Calculated properties

an additional cobalt atom in the amorphous Si₄O₅N₂ matrix (charge 0, mean over cells) was studied in DFT (r2SCAN) (remark: a learned potential made the glass; an electronic state is unsure; charge or spin leaves the guest in some cells), where its Bader charge of Co at the migration saddle point equals 0.51 e, its M_tot at the migration TS equals 3 Bohr magnetons, its dNN(Co) at the migration transition state equals 2.08 Å and its strain energy of the glass at the transition state of migration equals 1.48 eV.
Within DFT (r2SCAN), a Co_Al center in intermetallic ScAl [No. 221] is found to have a Bader charge on Co of -1.32 e, a local magnetic moment on Co of 1.75 Bohr magnetons, a V_rel of -4.8 Å^3, a closest Co-Sc contact of 2.85 Å and a closest Co-Al contact of 3.36 Å.